## single Fe adatom on free-standing monolayer h-BN with an H-terminated six-atom ring vacancy (6 rim atoms, one H each)
RPBE on r2SCAN+rVV10 geometries results
remark: the same calculation in r2SCAN+rVV10 missed its lab check; a lower path may be missing
relative energy of the permeation transition state (reference: isolated atom): 0.49 eV
energy change from an adatom on the pristine sheet to the transition state for crossing the sheet: 0.34 eV